Computed values

- Fr4HgP2 in R-3m: r2SCAN+rVV10 energy above hull (E_hull) 0.0 meV atom⁻¹, density 6.00 g/cc, formation energy per atom including spin-orbit coupling -0.457 eV atom⁻¹
- AuMnZr2 in P4/mmm, #123: r²SCAN reflectivity (450 nm) 46 %, reflectivity (550 nm) 57 %, reflectivity (633 nm) 59 %, reflectivity (650 nm) 59 %
- In4ZnSc5 in P4/mmm, #123: r²SCAN Néel temperature 202 K, MFA critical temperature T_c 310 K, Curie-Weiss temperature θ_CW 216 K, bandwidth of spin-wave excitations 840 meV
- BiInCa2Sb in P21/m, #11: r2SCAN+rVV10 spectral position of the reflectivity minimum 460 nm, reflectivity at the dip 39 %